When a neutral B vacancy in Ca2IrB [R3m] (28-atom cell) is calculated with r2SCAN meta-GGA, the density of states within about 0.4 eV of the Fermi energy is 0.536 states/eV per atom.
We ran DFT-LDA on a (11-20)-oriented CdZn₂S₂Se surface [R3m] (d_slab = 3.9 Å) (remark: doubtful: it includes the strain energy of another functional's geometry) and found that its γ_surf is 0.36 J/m².
We ran HSE06 hybrid DFT on a neutral Mg interstitial in Mg3Y3Au2Al [P-62m] (27-atom cell, from the pure elements) (remark: doubtful: it includes the strain energy of another functional's geometry) and found that its E_f is 2.26 eV.
We ran HSE06 hybrid DFT on a (0 1 0)-oriented SrCuMnTe₃ surface [P2₁/m] (d_slab = 6.2 Å) and found that its magnetization M is 0.67 μB per atom.
When the (100) surface of Sr2Pd2Ag [P4/mbm] (14.8 Å film) is calculated with DFT-LDA, the density of states within about 0.2 eV of the Fermi energy is 0.425 states/eV per atom.
We ran HSE06 hybrid DFT on a neutral O vacancy (4-fold site) in V6WO12 [R-3] (38-atom cell, from the pure elements) (remark: doubtful: it includes the strain energy of another functional's geometry) and found that its E_f is 5.09 eV.
When tellurium at the arsenic position (Te_{As}) in K₄Na₂AsBi [P-6m2] (1 of 4 replaced) is calculated with rSCAN (remark: doubtful), the total magnetic moment per cell is 0.238 Bohr magnetons and the max. atomic spin moment m_s is 0.008 Bohr magnetons.
When Zr₃Ti₅Co₂Ag₆ [I4mm] is calculated with EAM (force field) (remark: doubtful: it relaxed to a cell whose proportions differ from the given one's by over 8%), the Voigt–Reuss–Hill shear modulus is 32.30 GPa, the Young's modulus E in the Hill approximation is 88.50 GPa, the maximum phonon frequency at Γ (simulation cell) is 281.5 cm⁻¹, the energy relative to the composition-weighted average of Ti₄CoAg₃ and Zr₄CoAg₃ in their P4/mmm forms is -15.54 meV per atom, the ν_VRH is 0.370 and the polycrystalline longitudinal elastic wave velocity v_l is 4.564 km s⁻¹.
We ran mBEEF on In₂AlAs₃ [P-3m1] (remark: doubtful) and found that its density of states within about 0.4 eV of the Fermi energy is 0.428 states/eV per atom.
When a two-dimensional (2D) nanosheet of Al₂Se₅ [C2/m] (4 monolayers) is calculated with N12-SX, the calculated bandgap is 2.27 eV.
We ran r²SCAN+rVV10 on Be substituting for Si in SiO2 [P6322] (1 in 12) (remark: doubtful: the cell's symmetry or starting geometry may have kept it from a lower structure) and found that its substitution energy is 6.69 eV.
We ran HSE06 hybrid DFT on gallium at the zinc position (Ga_{Zn}) (site 1 of 3) in Sr₄Zn₃Si [Pmm2] (1 of 12 replaced) and found that its substitution energy is -0.53 eV.